Calculated properties

SiHN(C(CH3)(NCH3))(CH3) adsorbed on Si-terminated NiSi2(111)
functional: rev-vdW-DF2
d(Si–H) in the adsorbate: 1.50 Å

SiH3I on the Si-terminated (111) surface of CoSi2
functional: rev-vdW-DF2
d(Si–H) in the adsorbate: 1.49 Å
d(Si–I) in the adsorbate: 2.48 Å

SiH4 adsorbed on Ru(0001) precovered with 2.5 acac per nm², 1.59 nm² cell, acac: acetylacetonate
functional: rev-vdW-DF2
remark: an adsorbed state may be short-lived; only a state on top of the layer, and a chemisorbed one may have been missed; it may split as it lands
d(Si–H) in the adsorbate: 1.49 Å

SiHOC(CF3)(CHC(CF3)(O)) adsorbate on Cu(111)
functional: rev-vdW-DF2
d(Si–H) in the adsorbate: 1.50 Å
d_max(C-F) within the adsorbate: 1.37 Å

SiH2OCH(CH3)2 adsorbed on C54-TiSi2(111) with Si termination
functional: rev-vdW-DF2
d(Si–H) in the adsorbate: 1.51 Å